[DFT (PBEsol)] orthorhombic InAl2NP2 [Imm2]: lowest ω_opt(Γ) (< 0 if imaginary) = 121.9 1/cm
[EAM (force field)] orthorhombic Cu5Al [Cmmm]: lowest ω_opt(Γ) (< 0 if imaginary) = 109.3 1/cm
[hybrid DFT (HSE06)] VTaP2 [P-3m1], on the lattice of VWP2 (remark: doubtful): average v_F = 3.482 10⁵ m/s
[DFT-LDA] rhombohedral CsClF6 [R-3m], -1% uniaxial deformation along [11-20]: total energy per atom referenced to zero strain = 0.053 meV/atom, uniaxial stress (tension positive) = -0.127 GPa